DFT results

Within DFT-HSE06, LiCuMn3Se4 (P-43m) is found to have a calculated band gap of 2.79 eV.